First-principles data

Within PBEsol, I6 In2 La1 Na1 (space group R3, rhombohedral) is found to have a V/N of 43.1 Å^3/atom.